Computed values

formula, symmetry, case, theory, remark, result
NbTaC, P3m1, -, optB86b-vdW, -, N(E) within ~0.2 eV of E_F 0.292 states/eV per atom
In₄MgCa₃ (110) surface, P4/mmm, 7.9 Å film, DFT (r2SCAN), doubtful: the cell's symmetry or starting geometry may have kept it from a lower structure, N(E) within ~0.2 eV of E_F 0.581 states/eV per atom
AuPd₂Pt (11-20) surface, C2/m, 8.3 Å film, DFT (r2SCAN), -, N(E) within ~0.2 eV of E_F 1.513 states/eV per atom
InBSb2, P3m1, -, DFT (PBEsol), -, N(E) within ~0.2 eV of E_F 0.268 states/eV per atom; average Fermi velocity 4.811 10⁵ m/s